Calculated properties

Crystal, Symmetry, Functional, Remark, Formation energy from the elements [eV/atom]
FeO6Sb2Sc, R3m, SCAN, not the ground state; doubtful: it includes the strain energy of another functional's geometry, -2.05
BiCa8O2Sb3, Amm2, DFT (LDA), -, -1.77
HfSe4Ti, Pc, DFT-PBEsol, -, -1.09
S5Se3, Cm, rev-vdW-DF2, -, 0.13
Al2As4In3P, R3m, DFT-PBE, -, -0.31
GeO8Si2Sn, Immm, WC, doubtful: it includes the strain energy of another functional's geometry, -2.14
CsO4Se, I4_1/amd, MACE-MPA-0 (machine-learned potential), doubtful: it relaxed to a cell whose proportions differ from the given one's by over 8%, -1.03
Ba2O6PbZr, I4/m, DFT-PBEsol, -, -2.63
FeCoNi, Imm2, DFT-PBE, doubtful: it includes the strain energy of another functional's geometry, 0.02
Cd3MgS2Te2, R3m, DFT-PBEsol, -, -0.59
BaO9Sn3Sr2, P-3m1, PBE+D3(BJ), -, -2.26
Cl4HfI2Rb2, I4/mmm, SevenNet-0 (machine-learned potential), -, -1.84